Computed values

Formula & Symmetry & System & Method & Remark & Calculated band gap Eg [eV] & lab value \\
\hline
trigonal Ba3 O9 Sr1 Ta2 & P-3m1, No. 164 & (10-10) in-plane biaxial strain of +2.4% & HISS & - & 5.72 & - \\
tetragonal As1 B2 P1 & I-42d, No. 122 & - & HISS & - & 2.22 & - \\
trigonal Al1 Ga3 N4 & P3m1, No. 156 & (0001) in-plane biaxial strain of -2.4% & DD-r2SCANH & - & 4.26 & Al0.25Ga0.75N (alloy, amorphous): optical gap 4.1 eV (film, from transmission cutoff near 300 nm, UV-visible transmission) \\
Ta2V & P4/nmm & - & LAK & - & 0.00 & - \\
Cd2MnS3 & P63mc & - & DFT-PBEsol & not the ground state & 0.30 & - \\
cubic I2 K6 O1 S1 & Fm-3m, No. 225 & - & RS-DDH & - & 3.55 & - \\
orthorhombic Al1 B1 N1 Sb1 & Pmm2, No. 25 & - & DFT-HSE06 & - & 0.00 & - \\
trigonal C3 Ge4 Sn1 & P3m1, No. 156 & - & HISS+SOC & - & 0.00 & - \\
cubic Na1 P1 Sr1 & F-43m, No. 216 & - & DFT-r2SCAN & - & 2.07 & - \\
trigonal As1 Ga3 N2 & P3m1, No. 156 & (10-10) in-plane biaxial strain of +1% & DFT-HSE06 & - & 0.00 & - \\
cubic Ga1 Ir2 Sc1 & Fm-3m, No. 225 & (110) in-plane biaxial strain of -2% & DFT-HSE06 & - & 0.00 & - \\
tetragonal Al2 Ga1 Zr1 & I4/mmm, No. 139 & at 15 gigapascals & DFT (LDA) & - & 0.00 & - \\
Al1 N1 & - & - & r2SCANh & - & 5.71 & band gap 6.2 eV (wurtzite, 300 K, direct) \\
tetragonal Cd1 F4 In2 & I4/mmm, No. 139 & (001) in-plane biaxial strain of +3.6% & DFT-HSE06 & - & 1.43 & - \\
rhombohedral Ni1 Ta2 Ti3 & R-3m, No. 166 & - & HSE03+SOC & - & 0.00 & - \\
4H-SiC & - & - & AM05 & - & 2.11 & band gap 3.26 eV (4H, indirect) \\
triclinic In2 Mg2 Se6 Zn1 & P1, No. 1 & - & GW (G0W0 from HSE06) & - & 2.49 & - \\
orthorhombic Au2 Ba1 P4 & Fddd, No. 70 & - & GW (G0W0 from PBE) & doubtful: the k-points may have missed a band edge, or a crossing of bands & 0.69 & - \\
Ga3BP4 & P-4m2 & - & r2SCAN+D3(BJ) & - & 0.86 & - \\
monoclinic Cd2 Cs2 S1 Se2 & C2/m, No. 12 & (100) biaxial strain, ε∥ = +2%, ε⊥ = 0 & DFT-HSE06 & - & 2.26 & - \\
cubic Ir1 Nb1 Ta2 & Fm-3m, No. 225 & - & DFT-HSE06 & - & 0.00 & - \\
monoclinic Cd2 Pb2 S1 Se3 & Pm, No. 6 & under +3.6% shear between [001] and [010] & vdW-DF-cx & - & 0.36 & - \\
monoclinic Ni4 S3 Te1 & Pm, No. 6 & at the lattice parameters of Be4TeS3 & DFT-HSE06 & - & 0.00 & - \\
rhombohedral Hf1 N2 Sc2 & R-3m, No. 166 & - & DFT-PBEsol & - & 0.00 & - \\